Relaxed structures from a DFT study of the aqueous cleavage of the Si-O bond of Si(OH)2F-OSiH3 (a cluster model of SiO2) by HF; 6 further explicit waters

They can include metastable forms and fragments. Learned potentials proposed many of the starting structures.

The reactants' complex (2 F, 18 H, 9 O and 2 Si atoms, singlet), relaxed in B3LYP-D4 in a continuum of water:
31
pbc="F F F"
O 0.327 -0.909 1.165
Si 1.558 -1.416 0.238
O 1.169 -1.816 -1.267
F 2.173 -2.762 0.884
O 2.727 -0.305 0.318
Si 3.721 0.654 1.22
F -0.722 -0.787 -2.593
O -2.195 -1.581 0.825
O -1.326 1.412 -1.765
O -2.504 1.152 0.512
O 0.781 2.592 -0.836
O -2.481 -2.513 -1.67
O 0.006 1.763 1.643
H -0.61 -1.245 1.044
H 0.43 -1.37 -1.787
H 5.059 0.023 1.298
H 3.821 1.97 0.551
H 3.164 0.818 2.583
H -1.067 0.457 -2.13
H -2.37 -1.992 -0.068
H -2.621 -2.152 1.482
H -1.854 1.285 -0.893
H -0.464 1.878 -1.48
H -1.768 1.493 1.066
H -2.51 0.183 0.691
H 0.644 2.355 0.115
H 1.606 2.155 -1.097
H -3.351 -2.341 -2.061
H -1.864 -1.867 -2.103
H 0.325 2.071 2.504
H 0.193 0.795 1.61

The products' complex (2 F, 18 H, 9 O and 2 Si atoms, singlet), relaxed in B3LYP-D4 in a continuum of water:
31
pbc="F F F"
O 1.397 -1.621 0.32
Si 1.433 -1.5 -1.274
O 0.677 -0.26 -1.959
F 0.821 -2.809 -1.971
O 1.666 1.811 1.435
Si 2.994 0.956 1.924
F 2.983 -1.519 -1.682
O -0.823 1.135 1.926
O 0.821 2.165 -1.149
O -2.637 -2.272 -0.325
O -0.891 -1.611 1.596
O -1.872 2.077 -0.483
O -2.09 -0.191 -2.024
H 0.532 -1.625 0.832
H -2.487 -1.563 -0.998
H 3.719 0.431 0.742
H 3.905 1.873 2.656
H 2.605 -0.159 2.82
H 0.788 0.707 -1.632
H -0.902 0.156 1.86
H -1.272 1.48 1.12
H 1.237 2.114 -0.255
H -0.133 2.313 -0.955
H -2.384 -3.097 -0.766
H -1.572 -1.908 0.928
H 0.736 1.512 1.686
H -0.963 -2.216 2.35
H -2.114 1.319 -1.068
H -2.574 2.736 -0.585
H -1.117 -0.26 -2.158
H -2.482 -0.174 -2.911

An intermediate (2 F, 18 H, 9 O and 2 Si atoms, singlet), relaxed in B3LYP-D4 in a continuum of water:
31
pbc="F F F"
O 1.938 -0.712 -0.867
Si 1.068 -1.339 0.434
O -0.55 -0.96 0.605
F 1.549 0.049 1.348
O 1.821 -2.317 1.551
Si 2.03 -3.941 1.703
F 0.611 -2.709 -0.513
O -1.992 -1.114 -1.657
O -1.47 1.529 1.51
O -1.483 1.3 -2.332
O 0.947 1.729 -1.709
O 0.957 2.621 0.928
O -2.942 2.465 -0.568
H 1.937 -1.298 -1.638
H -0.786 -0.105 1.028
H 0.733 -4.656 1.8
H 2.789 -4.163 2.959
H 2.812 -4.5 0.573
H -1.673 0.307 -2.133
H -1.475 -1.159 -0.807
H -1.608 -1.794 -2.232
H -0.649 2.073 1.44
H -1.771 1.62 2.427
H -0.49 1.479 -2.08
H -2.065 1.825 -1.669
H 0.959 2.229 -0.862
H 1.348 0.858 -1.468
H 1.362 1.758 1.169
H 1.482 3.304 1.372
H -2.48 2.186 0.265
H -2.905 3.434 -0.576

An intermediate (2 F, 18 H, 9 O and 2 Si atoms, singlet), relaxed in B3LYP-D4 in a continuum of water:
31
pbc="F F F"
O 0.853 -1.309 -0.998
Si 1.906 -0.184 -1.581
O 1.419 1.24 -2.262
F 2.008 -0.918 -3.077
O 1.9 0.69 0.144
Si 3.148 0.815 1.262
F 3.5 -0.415 -1.286
O -0.264 1.664 0.776
O 0.563 -1.788 1.622
O -3.342 -1.254 0.432
O -1.594 -0.214 2.201
O -1.786 1.781 -1.452
O -1.738 -0.952 -1.779
H 0.75 -1.418 -0.013
H -2.819 -1.179 -0.403
H 2.553 1.465 2.452
H 3.659 -0.526 1.611
H 4.233 1.655 0.711
H 1.313 1.992 -1.664
H -0.759 1.03 1.356
H -0.828 1.761 -0.04
H 0.313 -2.716 1.74
H -0.217 -1.269 1.933
H -4.138 -0.722 0.28
H -2.319 -0.571 1.619
H 0.928 1.11 0.434
H -1.983 -0.073 3.077
H -1.842 0.818 -1.664
H -2.697 2.052 -1.261
H -0.797 -1.163 -1.556
H -1.925 -1.403 -2.616
